Ba2Mo3O10 [C2/m] by r2SCAN+U, with HSE06's ε∞ → highest Γ-point phonon frequency including LO–TO splitting 874 1/cm, width of the negative-permittivity region between 770 and 1250 cm⁻¹ 0 1/cm
garnet-type Ga3La3O12Sc2, (110) surface plane by r2SCAN (remark: may be polar) → surface energy σ 1.63 J m⁻²